r2SCAN gives BaRhZnGa$_{2}$ (P4/mmm) an absorptive part of the interband relative permittivity at 3 eV of 18 and an absorptive part of the interband relative permittivity at 5 eV of 6.9.

r²SCAN+rVV10 predicts that HfSe$_{5}$ (Cmcm) has an absorptive part of the interband relative permittivity at 0.5 eV of 17, an absorptive part of the interband relative permittivity at 0.75 eV of 20, an absorptive part of the interband relative permittivity at 1 eV of 19, an absorptive part of the interband relative permittivity at 1.25 eV of 23, an absorptive part of the interband relative permittivity at 1.5 eV of 17 and an absorptive part of the interband relative permittivity at 2 eV of 18.